| Compound | Case | Theory | Remark | Mixing enthalpy ΔH_mix with respect to HfSSe and SnSSe in the same 2D structure [meV per atom] |
|---|---|---|---|---|
| HfS2Se2Sn | two-dimensional structure | LDA | doubtful: it includes the strain energy of another functional's geometry | 41.34 |